When TiVO3 [R-3] (double counting: following, bands: r2scan, kelvin: 600, wavelength: 633) is calculated with r2SCAN+DMFT at 600 K with no U on the anions, the α(633 nm) from DMFT is 3.1 per μm.